At the r2SCAN-D4/SMD//B3LYP-D4 level, the aqueous-phase Cl2 oxidation of the Si(SiH3)2(OH)-SiH3 cluster model of Si at its Si-Si bond (+3 explicit H2O, 1 M etchant, 1-step oxidation) (remark: this method missed its lab check) shows a Gibbs energy barrier at 25 °C (largest rise from the reactants or any minimum reached first) of 39.2 kJ/mol and a log10 of the Eyring rate per bond in s⁻¹ (25 °C, 1 mol/L of etchant) of 5.9. At the PBE0-D3(BJ)/SMD//B3LYP-D4 level, the breaking of the Si-O bond in a cluster model of SiO2, Si(OH)3-OSi(OSiH3)3, on reaction with HF in the aqueous phase (microsolvated by 3 extra waters, 1 mol/L etchant, associative route) (remark: this method missed its lab check) shows a Gibbs energy barrier at 25 °C (largest rise from the reactants or any minimum reached first) of 63.0 kJ/mol and a log10 of the Eyring rate per bond in s⁻¹ (25 °C, 1 mol/L of etchant) of 1.8. At the r2SCAN-D4/SMD//B3LYP-D4 level, the Si-N cleavage reaction in the SiN_x wet etch by aqueous H3PO4 (model cluster Si(NH2)2F-N(SiH3)2) (microsolvated by 3 extra waters, 1 mol/L etchant, associative route) (remark: this method missed its lab check; probably overstates the barrier, as another protonated group would leave first; ωB97M-V's Si-N barriers are far below those from measured etch rates) shows a Gibbs energy barrier at 25 °C (largest rise from the reactants or any minimum reached first) of 33.5 kJ/mol and a log10 of the Eyring rate per bond in s⁻¹ (25 °C, 1 mol/L of etchant) of 6.9. At the r2SCAN-D4/SMD//B3LYP-D4 level, the aqueous cleavage of the Si-O bond of Si(OSiH3)2(OH)-OSiH3 (a cluster model of SiO2) by H2F3⁻ (3 further explicit waters, etchant at 1 mol/L, associative path) (remark: this method missed its lab check) shows a Gibbs energy barrier at 25 °C (largest rise from the reactants or any minimum reached first) of 39.9 kJ/mol and a log10 of the Eyring rate per bond in s⁻¹ (25 °C, 1 mol/L of etchant) of 5.8. At the r2SCAN-D4/SMD//B3LYP-D4 level, the aqueous cleavage of the Si-N bond of SiF3-N(SiH3)2 (a cluster model of silicon nitride) by OH⁻ (3 further explicit waters, etchant at 1 mol/L, an alternative to the lowest path found, associative path) (remark: this method missed its lab check; rough, as a constrained structure stands in for a saddle; ωB97M-V's Si-N barriers are far below those from measured etch rates) shows a Gibbs energy barrier at 25 °C (largest rise from the reactants or any minimum reached first) of 71.9 kJ/mol. According to LC-ωPBE-D3(BJ)/SMD//B3LYP-D4, the wet-etch step in which aqueous HF2⁻ cleaves the SiC or SiCO model cluster SiF3-CH(SiH3)2 at the Si-C bond (microsolvated by 3 extra waters, 1 mol/L etchant, associative route) (remark: this method missed its lab check) has a Gibbs energy barrier at 25 °C (largest rise from the reactants or any minimum reached first) of 112.5 kJ/mol and a log10 of the Eyring rate per bond in s⁻¹ (25 °C, 1 mol/L of etchant) of -6.9. According to ωB97M-V/C-PCM//B3LYP-D4, the aqueous oxidation of the Si-Si bond of Si(GeH3)2(OH)-SiH3 (a cluster model of SiGe) by peracetic acid (with 3 more explicit water molecules and 1 mol dm⁻³ etchant, oxidation in more than one step, not the most favourable route found) (remark: this method missed its lab check) has a Gibbs energy barrier at 25 °C (largest rise from the reactants or any minimum reached first) of 95.5 kJ/mol. According to r2SCAN-D4/SMD//B3LYP-D4, the aqueous oxidation of the Si-Si bond of SiH2(OH)-SiH3 (a cluster model of silicon) by HO2⁻ (3 further explicit waters, etchant at 1 mol/L, multistep oxidation) (remark: this method missed its lab check) has a Gibbs energy barrier at 25 °C (largest rise from the reactants or any minimum reached first) of 30.0 kJ/mol and a log10 of the Eyring rate per bond in s⁻¹ (25 °C, 1 mol/L of etchant) of 7.5. According to ωB97M-V/C-PCM//B3LYP-D4, the aqueous cleavage of the Si-O bond of Si(OH)F2-OSiH3 (a cluster model of SiO2) by HF2⁻ (3 further explicit waters, etchant at 1 mol/L, an alternative to the lowest path found, associative path) (remark: this method missed its lab check) has a Gibbs energy barrier at 25 °C (largest rise from the reactants or any minimum reached first) of 40.9 kJ/mol. At the ωB97M-V/C-PCM//B3LYP-D4 level, the aqueous reaction of HF2⁻ and NH4⁺ with Si(NH2)3-NH2 (a model cluster for Si3N4) that breaks the Si–N bond (associative route in 1 M pre-associated etchant with 3 extra explicit solvent waters) (remark: this method missed its lab check; ωB97M-V's Si-N barriers are far below those from measured etch rates) shows a Gibbs energy barrier at 25 °C (largest rise from the reactants or any minimum reached first) of 45.3 kJ/mol and a log10 of the Eyring rate per bond in s⁻¹ (25 °C, 1 mol/L of preassociated etchant) of 4.9. According to ωB97M-V/SMD//B3LYP-D4, hydrolytic Si–N scission by liquid H2O in a Si(NHSiH3)2(NH2)-NH2 cluster representing silicon nitride (extra explicit H2O: 3, medium: pure water, mechanism: associative) (remark: this method missed its lab check; ωB97M-V's Si-N barriers are far below those from measured etch rates) has a Gibbs energy barrier at 25 °C (largest rise from the reactants or any minimum reached first) of 81.8 kJ/mol and a log10 of the Eyring rate per bond in s⁻¹ (25 °C, in pure water) of -1.5. According to DLPNO-CCSD(T)/CBS//B3LYP-D4 plus ωB97M-V/SMD solvation, the aqueous oxidation of the Si-Si bond of SiH2-SiH2 in the ring SiH2(SiH2)3 (a cluster model of amorphous silicon) by H2O2 (+3 explicit H2O, 1 M etchant, 1-step oxidation) (remark: this method missed its lab check) has a Gibbs energy barrier at 25 °C (largest rise from the reactants or any minimum reached first) of 114.7 kJ/mol and a log10 of the Eyring rate per bond in s⁻¹ (25 °C, 1 mol/L of etchant) of -7.3. According to r2SCAN-D4/SMD//B3LYP-D4, the aqueous cleavage of the Al-O bond of Al(OH)2(H2O)-OAl(OH)2(H2O) (a cluster model of Al2O3) by water (3 further explicit waters, in pure water, hydrolysis) (remark: this method missed its lab check; the metal has fewer neighbors than in many solids, so may react far more easily than its film; the metal may hold too few waters; ωB97M-V's barriers on metals are below measured ones; forms with a further bridge, which can be much lower, were left out) has a Gibbs energy barrier at 25 °C (largest rise from the reactants or any minimum reached first) of 32.6 kJ/mol and a log10 of the Eyring rate per bond in s⁻¹ (25 °C, in pure water) of 7.1. At the PBE0-D3(BJ)/SMD//B3LYP-D4 level, the aqueous cleavage of the Si-H bond of SiHF2-H by water (3 further explicit waters, in pure water, associative path) (remark: this method missed its lab check) shows a Gibbs energy barrier at 25 °C (largest rise from the reactants or any minimum reached first) of 56.3 kJ/mol and a log10 of the Eyring rate per bond in s⁻¹ (25 °C, in pure water) of 2.9. At the ωB97M-V/C-PCM//B3LYP-D4 level, the breaking of the Ga-P bond in a cluster model of GaP, Ga(OH)2(H2O)-PH2, on reaction with HF in the aqueous phase (microsolvated by 3 extra waters, 1 mol/L etchant, metal binds the entering ligand first) (remark: this method missed its lab check; the metal has fewer neighbors than in many solids, so may react far more easily than its film; the metal may hold too few waters; ωB97M-V's barriers on metals are below measured ones) shows a Gibbs energy barrier at 25 °C (largest rise from the reactants or any minimum reached first) of 76.4 kJ/mol and a log10 of the Eyring rate per bond in s⁻¹ (25 °C, 1 mol/L of etchant) of -0.6. According to LC-ωPBE-D3(BJ)/SMD//B3LYP-D4, the splitting of the Si–O linkage of Si(NH2)2(OH)-OSiH3 (a molecular model of silicon oxynitride) by the OH⁻ anion in aqueous media (microsolvated by 3 extra waters, 1 mol/L etchant, associative route) (remark: this method missed its lab check) has a Gibbs energy barrier at 25 °C (largest rise from the reactants or any minimum reached first) of 60.5 kJ/mol and a log10 of the Eyring rate per bond in s⁻¹ (25 °C, 1 mol/L of etchant) of 2.2. At the ωB97M-V/SMD//B3LYP-D4 level, the aqueous oxidation of the Ge-Ge bond of Ge(OH)3-GeH3 (a cluster model of germanium) by HO2⁻ (3 further explicit waters, etchant at 1 mol/L, multistep oxidation) (remark: this method missed its lab check; probably too high, as this functional overestimates saddles with a long O-O bond; ωB97M-V's barriers for Ge and SiGe are far above those from measured etch rates) shows a Gibbs energy barrier at 25 °C (largest rise from the reactants or any minimum reached first) of 74.5 kJ/mol, a log10 of the Eyring rate per bond in s⁻¹ (25 °C, 1 mol/L of etchant) of -0.3 and a log10 of the second-order Eyring rate constant per bond in L mol⁻¹ s⁻¹ (25 °C, dilute limit) of -0.3. At the ωB97M-V/SMD//B3LYP-D4 level, the aqueous oxidation of the Ge-Si bond of GeH(GeH3)2-SiH3 (a cluster model of SiGe) by H2O2 (3 further explicit waters, etchant at 1 mol/L, an alternative to the lowest path found, one-step oxidation) (remark: this method missed its lab check; ωB97M-V's barriers for Ge and SiGe are far above those from measured etch rates) shows a Gibbs energy barrier at 25 °C (largest rise from the reactants or any minimum reached first) of 132.8 kJ/mol. According to r2SCAN-D4/SMD//B3LYP-D4, the aqueous cleavage of the Si-Ge bond of SiH2(GeH3)-GeH3 (a cluster model of SiGe) by OH⁻ (3 further explicit waters, etchant at 1 mol/L, associative path) (remark: this method missed its lab check; ωB97M-V's barriers for Ge and SiGe are far above those from measured etch rates) has a Gibbs energy barrier at 25 °C (largest rise from the reactants or any minimum reached first) of 51.5 kJ/mol and a log10 of the Eyring rate per bond in s⁻¹ (25 °C, 1 mol/L of etchant) of 3.8. According to ωB97M-V/C-PCM//B3LYP-D4, HF attack on Si(OH)3-CH2CH2SiH3 (a cluster representing SiC or SiCO) in water leading to Si–C cleavage (3 additional explicit water molecules, 1 M etchant, associative pathway, not the lowest path found) (remark: this method missed its lab check) has a Gibbs energy barrier at 25 °C (largest rise from the reactants or any minimum reached first) of 174.3 kJ/mol. At the r2SCAN-D4/SMD//B3LYP-D4 level, the aqueous cleavage of the Si-N bond of Si(OH)3-NH2 (a cluster model of silicon nitride) by two HF (3 further explicit waters, etchant at 1 mol/L, its parts already together, associative path) (remark: this method missed its lab check; ωB97M-V's Si-N barriers are far below those from measured etch rates) shows a Gibbs energy barrier at 25 °C (largest rise from the reactants or any minimum reached first) of 16.0 kJ/mol and a log10 of the Eyring rate per bond in s⁻¹ (25 °C, 1 mol/L of preassociated etchant) of 10.0. At the PBE0-D3(BJ)/SMD//B3LYP-D4 level, the aqueous cleavage of the Ga-P bond of Ga(OH)2(H2O)-PH2 (a cluster model of GaP) by water (4 further explicit waters, in pure water, hydrolysis) (remark: this method missed its lab check; the metal has fewer neighbors than in many solids, so may react far more easily than its film; the metal may hold too few waters; ωB97M-V's barriers on metals are below measured ones) shows a Gibbs energy barrier at 25 °C (largest rise from the reactants or any minimum reached first) of 63.0 kJ/mol and a log10 of the Eyring rate per bond in s⁻¹ (25 °C, in pure water) of 1.8. According to ωB97M-V/SMD//B3LYP-D4, the aqueous cleavage of the Si-N bond of Si(CH3)(NH2)2-NHSiH3 (a cluster model of SiCN) by H3PO4 (3 further explicit waters, etchant at 1 mol/L, associative path) (remark: this method missed its lab check; probably overstates the barrier, as another protonated group would leave first; ωB97M-V's Si-N barriers are far below those from measured etch rates) has a Gibbs energy barrier at 25 °C (largest rise from the reactants or any minimum reached first) of 62.6 kJ/mol and a log10 of the Eyring rate per bond in s⁻¹ (25 °C, 1 mol/L of etchant) of 1.8. At the PBE0-D3(BJ)/SMD//B3LYP-D4 level, the aqueous cleavage of the Si-F bond of Si(SiH3)3-F (a cluster model of silicon after a halogen's etch) by water (helped by F⁻) (3 extra explicit H2O, [etchant] = 1 M, direct, adduct-free alternative to the lowest pathway found) (remark: this method missed its lab check) shows a Gibbs energy barrier at 25 °C (largest rise from the reactants or any minimum reached first) of 59.0 kJ/mol. At the r2SCAN-D4/SMD//B3LYP-D4 level, the aqueous oxidation of the Ge-Si bond of Ge(SiH3)(OH)2-SiH3 (a cluster model of SiGe) by HO2⁻ (4 further explicit waters, etchant at 1 mol/L, multistep oxidation) (remark: this method missed its lab check; ωB97M-V's barriers for Ge and SiGe are far above those from measured etch rates) shows a Gibbs energy barrier at 25 °C (largest rise from the reactants or any minimum reached first) of 20.4 kJ/mol and a log10 of the Eyring rate per bond in s⁻¹ (25 °C, 1 mol/L of etchant) of 9.2. According to ωB97M-V/C-PCM//B3LYP-D4, the Ti-O bond-breaking reaction in wet etching of Ti silicate by aqueous HCl (cluster model Ti(OH)3-OSi(OH)3) (with 3 extra waters treated explicitly, 1 mol L⁻¹ preassembled etchant, metal first coordinates the incoming group) (remark: this method missed its lab check; the metal has fewer neighbors than in many solids, so may react far more easily than its film; the metal may hold too few waters; ωB97M-V's barriers on metals are below measured ones; forms with a further bridge, which can be much lower, were left out) has a Gibbs energy barrier at 25 °C (largest rise from the reactants or any minimum reached first) of 44.7 kJ/mol and a log10 of the Eyring rate per bond in s⁻¹ (25 °C, 1 mol/L of preassociated etchant) of 5.0. According to DLPNO-CCSD(T)/CBS//B3LYP-D4 plus ωB97M-V/SMD solvation, Si-F cleavage by OH⁻(aq) in Si(OH)3-F (microsolvated by 3 extra waters, 1 mol/L etchant, associative route) (remark: this method missed its lab check) has a Gibbs energy barrier at 25 °C (largest rise from the reactants or any minimum reached first) of 53.1 kJ/mol and a log10 of the Eyring rate per bond in s⁻¹ (25 °C, 1 mol/L of etchant) of 3.5. At the ωB97M-V/C-PCM//B3LYP-D4 level, the reaction of aqueous HF2⁻ with the arsenic-doped oxide model cluster SiF3-OAs(OH)2 that breaks the Si–O bond (microsolvated by 3 extra waters, 1 mol/L etchant, associative route) (remark: this method missed its lab check) shows a Gibbs energy barrier at 25 °C (largest rise from the reactants or any minimum reached first) of 26.4 kJ/mol and a log10 of the Eyring rate per bond in s⁻¹ (25 °C, 1 mol/L of etchant) of 8.2. At the PBE0-D3(BJ)/SMD//B3LYP-D4 level, the aqueous oxidation of the Ge-Ge bond of GeH2(GeH3)-GeH3 (a cluster model of germanium) by peracetic acid with HF (extra explicit H2O: 3, etchant: 1 M and preassociated, oxidation: single-step) (remark: this method missed its lab check; B3LYP-D4 and ωB97M-V disagree, so the saddle may be misplaced; ωB97M-V's barriers for Ge and SiGe are far above those from measured etch rates) shows a Gibbs energy barrier at 25 °C (largest rise from the reactants or any minimum reached first) of 129.0 kJ/mol and a log10 of the Eyring rate per bond in s⁻¹ (25 °C, 1 mol/L of preassociated etchant) of -9.8. At the LC-ωPBE-D3(BJ)/SMD//B3LYP-D4 level, the aqueous oxidation of the Si-H bond of Si-H at a corner of a ten-atom cage cut from silicon and capped with H, as on a (111) face (a cluster model of silicon) by HO2⁻ (3 more waters included explicitly, 1 mol dm⁻³ etchant, oxidation proceeds stepwise) (remark: this method missed its lab check) shows a Gibbs energy barrier at 25 °C (largest rise from the reactants or any minimum reached first) of 114.4 kJ/mol and a log10 of the Eyring rate per bond in s⁻¹ (25 °C, 1 mol/L of etchant) of -7.2. At the ωB97M-V/SMD//B3LYP-D4 level, H3O⁺-mediated B–N bond hydrolysis in B(OH)2–NHSiH3 (SiBN cluster model) in aqueous solution (microsolvated by 3 extra waters, 1 mol/L etchant, associative route) (remark: this method missed its lab check) shows a Gibbs energy barrier at 25 °C (largest rise from the reactants or any minimum reached first) of 48.4 kJ/mol, a log10 of the Eyring rate per bond in s⁻¹ (25 °C, 1 mol/L of etchant) of 4.3 and a log10 of the second-order Eyring rate constant per bond in L mol⁻¹ s⁻¹ (25 °C, dilute limit) of 4.3. At the LC-ωPBE-D3(BJ)/SMD//B3LYP-D4 level, the aqueous oxidation of the Si-Ge bond of SiH(GeH3)(SiH3)-GeH3 (a cluster model of SiGe) by peracetic acid (3 further explicit waters, etchant at 1 mol/L, one-step oxidation) (remark: this method missed its lab check; ωB97M-V's barriers for Ge and SiGe are far above those from measured etch rates) shows a Gibbs energy barrier at 25 °C (largest rise from the reactants or any minimum reached first) of 143.9 kJ/mol and a log10 of the Eyring rate per bond in s⁻¹ (25 °C, 1 mol/L of etchant) of -12.4.